We ran r²SCAN on a neutral nitrogen vacancy (V(N)) in lanthanum indium nitride La2InN (space group Cmcm) and found that its change in total cell magnetization due to one vacancy is 0.00 μB.